Calculated properties

Crystal, System, Theory, Remark, "O 1s binding energy shift without final-state effects, relative to the O average in the defect-free film [eV]", Change in the atom's initial-state O 1s binding energy on introducing the defect [eV]
a-InGaZnO4 (cooling rate 270 K/ps), "O atom (bonded to 1 In and 2 Ga; 2.46 Å from the defect) at interstitial H (charge -1; as H on metal; nearest metals Ga at 1.7 Å, In at 2.3 Å, Ga at 2.5 Å, Ga at 2.6 Å and Zn at 3.1 Å)", DFT-r2SCAN, "not checked against measurements; a learned potential made the glass; usually not the lowest form at this charge; without the cell's charged background, about 0.2 eV higher per unit of positive charge; with the core hole its sign may differ", 0.13, -0.28